First-principles data

Q: What does harmonic transition-state theory on rev-vdW-DF2 give for the surface reaction AlO(ads) → Al(ads) + O(ads) on Mo(110) (remark: this method missed its lab check on barriers; the saddle has no imaginary mode on a rigid slab)?
A: The decadic logarithm of the forward rate coefficient in s⁻¹ at 200 °C is 10.8, the decadic logarithm of the forward rate coefficient in s⁻¹ at 300 °C is 11.1, the decadic logarithm of the forward rate coefficient in s⁻¹ at 400 °C is 11.4 and the log₁₀(k_−1/s⁻¹), reverse step, per site with θ = 1 for each reacting adsorbate, T = 300 °C is 8.8.

Task: estimate the r2SCAN ΔSCF on r2SCAN+rVV10 geometries result for a C atom (in C4F5; bonded to 2 C and F) of reacted hexafluorobutadiene (split into C4F5 (on Si) and F (on Si)) on (2×1)-reconstructed Si(100) surface with one Si–OH and one Si–H per dimer, all Si–OH on the same side of the row (adsorbate coverage of 0.85 per nm²) (remark: its lab check passed, but had no case like this; other products may be lower).
Answer: C 1s BE (vs. E_vac of the adsorbate-free surface, one-point calibration to experiment) 292.15 eV